Calculated properties

Task: estimate the rev-vdW-DF2 result for the band of the O-H stretch of hydrogen-bonded OH bonded to Si (the higher in wavenumber of 2 such; one mode per cell) at the reacting site before the step Ge-O-H* + HfCl4 → Ge-O-HfCl3* + HCl (earlier: GeCl4 binds at O-H and loses Cl as HCl, then H2O replaces the grafted group's Cl with OH, releasing HCl (three times)) on α-cristobalite SiO2(101) with 4.9 single silanols per nm² (1.6 nm² cell) (remark: such values missed their lab check in r2SCAN+rVV10).
Answer: wave number (harmonic) 3468 cm^-1

Task: estimate the rev-vdW-DF2 result for the band of the Si-H stretch of SiH bonded to three C (5 modes per cell) at the reacting site before the step Si-H* + Hf(NMe2)4 → Si-Hf(NMe2)3* + HNMe2 on 4H-SiC(0001), with one H on each top Si atom (1.0 nm² cell).
Answer: intensity-weighted mean harmonic frequency 2116 cm^-1

Task: estimate the PBEsol result for the band of the Si-N stretch of NH2 bonded to Si (mixed with the motion of the slab's own bonds; 6 modes per cell) at the reacting site after the step N-H* + MoF6 → N-MoF5* + HF on β-Si3N4(0001) with 6.0 NH2 and 6.0 NH per nm² (1.5 nm² cell) (remark: such values missed their lab check in r2SCAN+rVV10; other bonds also changed, which the equation doesn't show; the product may have lower forms).
Answer: intensity-weighted mean harmonic frequency 850 cm^-1

Q: What does rev-vdW-DF2 give for the band of the wag of SiH2 bonded to C and Ge (mixed with the rock of CH3 bonded to Si; Si-C stretch of CH3 bonded to Si; one mode per cell) at the reacting site after the step SiH3CH3(g) → SiH2CH3* + H* (at the two atoms of one dimer (bare Si and bare Ge)) on clean Si(001)-(2×1) surface (2.4 nm² surface cell) (remark: the product may have lower forms)?
A: The wave number (harmonic) is 647 cm^-1.